Calculations on the (1 0 0) face of Pd₄B (C2/c, No. 15) with RPBE (remark: on (100), next to Pd) yield a barrier to splitting adsorbed O2 in RPBE of 0.668 eV, a barrier to splitting gaseous O2 in RPBE of 0.47 eV, an energy of O2's fragments side by side in RPBE of -1.21 eV and a transition-state energy for splitting O2 in RPBE of 0.47 eV.

With DFT (r2SCAN), we obtain for the (0001) face of indium sulphide (R3̄c, No. 167) an adsorption energy of whole CH4 in r2SCAN of -0.07 eV.

Calculations on the (1 1 0) face of Ag₂HgSiSe₂S₂ (C2, No. 5) with DFT (r2SCAN) yield a surface energy of 0.30 J/m².

With the study of a defect (r²SCAN, against HSE06's band edges), we obtain for interstitial Mg in Sr6CaSn(BO3)6 (R-3) a defect's formation energy in mid-gap, under the growth that favours it of 3.07 eV and an interstitial's formation energy in mid-gap, from its element of -0.21 eV.

With DFT (r2SCAN), we obtain for the (1 0 0) face of Ir₃Si₅ (P2₁/c, No. 14) a surface energy of 1.87 J/m².

Calculations on the Feᵢ defect in tungsten sulfide selenide (P3̄m1, No. 164) with the study of a defect in HSE06 (with r²SCAN+rVV10's lattice and size correction) yield a defect's donor level by HSE06, below the conduction-band bottom of 0.03 eV and a defect's deepest level by HSE06, from the nearer band edge of 0.10 eV.

Calculations on the (1 0 0) face of Nb₂NiAs (P2₁/m, No. 11) (no spin) with DFT (r2SCAN) yield a surface energy of 1.88 J/m².

With the study of doping limits (r²SCAN, against HSE06's band edges), we obtain for strontium pyrotantalate (Cmcm, No. 63) a p-type doping limit above the valence-band top of 1.61 eV and a n-type doping limit below the conduction-band bottom of -0.16 eV.

Calculations on Ge₂SiS₆ (Ibam, No. 72) with DFT (r2SCAN) yield a formation energy of -0.47 eV per atom.

With DFT (r2SCAN), we obtain for the (0001) surface of Hf5Si3 (P63/mcm) a surface energy of 2.05 J/m².

Calculations on Sr₃Ag₂Ga₉ (Immm, No. 71) with DFT (r2SCAN) yield a density of 6.30 g/cm³, an energy above competing phases of 41 meV/atom, a cohesive energy of 3.03 eV/atom and a states at Fermi level of 0.22 per eV per atom.

With evGW0, we obtain for BaZn₂O₃ (Immm, No. 71) a computed band gap of 3.86 eV.

With RPBE, we obtain for the (1 1 1) face of Co₃Al₃Si₄ (Im3̄m, No. 229) an adsorption energy of H by RPBE of -0.257 eV, an adsorption energy of CO by RPBE of -1.64 eV and an adsorption energy of H less that of CO by RPBE of 1.38 eV.

With r²SCAN+U, we obtain for Ni2NbBO6 (Pnma) a bulk modulus of 194 GPa.

With DFT (r2SCAN), we obtain for Y₁₆NiRu₁₅O₄₈ (P1̄, No. 2) (remark: the magnetic order is undecided) a largest atomic moment of 1.54 μB, a magnetisation of 0.18 T and a lead of parallel spins over the best other order of -3 meV per magnetic atom.

With DFT (r2SCAN), we obtain for the (112) surface of TiPt7 (I4/mmm) a surface energy of 2.04 J/m².

With DFT (r2SCAN), we obtain for the neutral Va_O defect in Ca₂GdO₃ (P3̄m1, No. 164) (O-rich) a formation energy of 6.82 eV.

With DFT (r2SCAN), we obtain for BaNi₂P₄ (Immm, No. 71) a formation energy of -0.76 eV per atom.

With PET-MAD, in a cluster expansion on structures that the potential relaxed and DFT didn't, we obtain for ZnIn₂SnSb₄ (I4̄2m, No. 121) (pair: In Sn) (remark: not scaled to DFT) a share of antisites at 1000 K by a learned potential's cluster expansion, scaled to DFT of 66.7 % and an ordering energy by a learned potential's cluster expansion, scaled to DFT of 5 meV per atom.

Calculations on MgMnB2O5 (P-1) with hybrid DFT (HSE06) yield a largest atomic moment of 4.15 μB, a magnetisation of 0.00 T and a lead of parallel spins over the best other order of -18 meV per magnetic atom.

Calculations on RbBiO₂ (C2/c, No. 15) with HSE06+D3 yield a volume of 19.9 Å³ per atom.

With DFT (r2SCAN), we obtain for the (1 0 2) face of Zr₃Mn₂Ga₆ (Pmmn, No. 59) a surface energy of 1.58 J/m².

Calculations on Nb₃W(PO₄)₆ (R3, No. 146) (face: (1 0 4)) with r²SCAN+rVV10, with faces that a learned potential relaxed and DFT didn't yield a formation energy of a 5 nm particle, from slabs that a learned potential relaxed and DFT didn't of -2.415 eV per atom.

With RPBE, we obtain for the (1 0 0) face of yttrium(III) selenate (Pbcn, No. 60) an adsorption energy of H by RPBE of -0.02 eV.